DFT results

Hf₃SeS (space group I4mm) | r2SCAN+rVV10 | formation energy -1.2 eV/atom
ordered AgCd₂InTe₀.₂₅Se₃.₇₅ (space group Pm) | HSEsol | formation energy -0.6 eV/atom